formula & symmetry & case & functional & remark & substitution energy [eV] \\
\hline
Hg$_2$S$_2$SeZn & Cm, no. 8 & point defect Sb$_{\mathrm{S}}$ (site 4 of 4), substituted fraction x = 1/12 & DFT (LDA) & doubtful: it includes the strain energy of another functional's geometry & 2.17 \\
Al$_3$Cu$_2$La & P6/mmm, no. 191 & point defect Ag$_{\mathrm{Cu}}$, substituted fraction x = 1/18 & r2SCAN+rVV10 & - & 0.30 \\
chalcopyrite CuGaSe2 & I-42d & Ru substituting for Ga, 1 in 8 & SOGGA & doubtful: it includes the strain energy of another functional's geometry & 2.60 \\
Ge$_4$Ni$_3$Y$_2$Zn & P-4m2, no. 115 & point defect In$_{\mathrm{Zn}}$, substituted fraction x = 1/4 & DFT (r2SCAN) & - & 0.69 \\
CoO$_4$P & Pnma, no. 62 & point defect Ir$_{\mathrm{Co}}$, substituted fraction x = 1/8 & hybrid DFT (HSE06) & not the ground state; doubtful: it includes the strain energy of another functional's geometry & 2.62 \\
TiTaSi & P31m & As substituting for Si (6-fold site), 1 in 9 & DFT (LDA) & doubtful: it includes the strain energy of another functional's geometry & 0.06 \\
HfRh$_9$Sc$_2$ & P4/mmm, no. 123 & point defect Lu$_{\mathrm{Sc}}$, substituted fraction x = 1/8 & DFT-PBEsol & - & 0.36 \\
6R-S$_2$Ta & - & point defect In$_{\mathrm{Ta}}$ (site 1 of 2), substituted fraction x = 1/8 & DFT-PBEsol & doubtful: it includes the strain energy of another functional's geometry & 3.29 \\
CKNO & R3m, no. 160 & point defect Ge$_{\mathrm{N}}$, substituted fraction x = 1/16 & DFT (LDA) & doubtful: it includes the strain energy of another functional's geometry & 4.69 \\
Co$_2$LaPSi & I4mm, no. 107 & point defect C$_{\mathrm{P}}$, substituted fraction x = 1/5 & PET-OMat-S (machine-learned potential) & - & 2.65 \\
CdS$_3$TeZn$_3$ & Cm, no. 8 & point defect Bi$_{\mathrm{S}}$ (site 3 of 3), substituted fraction x = 1/12 & DFT (r2SCAN) & - & 2.83 \\
NbSiSb & P4/nmm & Bi substituting for Sb, 1 in 8 & hybrid DFT (HSE06) & doubtful: it includes the strain energy of another functional's geometry & 0.85 \\